First-principles data

1. hafnium dioxide (#29), Si substitutional on Hf, charge +1, spin 1/2, about C1 symmetry, nucleus: Hf with 7 O at 2.10 to 2.24 Å, 3.62 Å from the atom with the most spin: HSE06 hybrid DFT (remark: the electron may be partly the host's own; the isotropic part lacks core polarization) isotropic ¹⁷⁷Hf hyperfine coupling a -7.67 MHz, axial ¹⁷⁷Hf hyperfine coupling b (A∥ = a + 2b) 0.23 MHz
2. gallium(III) arsenide (#216), C on Ga's site at the Ga core of the 90° Shockley partial, Burgers vector 1/6⟨112⟩, line along ⟨110⟩, glide plane (111), core structure: glide set, with the double-period reconstruction, one defect per 16.0 Å of line: dielectric-dependent r2SCAN hybrid on r2SCAN geometries (remark: the same calculation in r2SCAN missed its lab check in Si; includes the potential of a charged line, which depends on the cell) binding energy to the dislocation (positive if they attract, charge +1) 1.28 eV
3. quartz (silicon dioxide) (#154), Ge–C complex (Ge_Si–C_O), charge -1, spin 1/2, about C1 symmetry, nucleus: O with 1 Si at 1.60 Å and 1 Ge at 1.78 Å, 2.93 Å from the atom with the most spin: r2SCAN on HSE06 geometries quadrupole coupling eQVzz/h of ¹⁷O -5.10 MHz, net spin on the atom (in its Voronoi cell) 0.012 electrons
4. gas-phase dissociative ionization e⁻ + BH(NMe2)2 → BH(NMe2)⁺ + NMe2 + 2 e⁻: CCSD(T)//ωB97X-D3(BJ) (remark: not checked against measurements) thermochemical threshold energy at 0 K 11.19 eV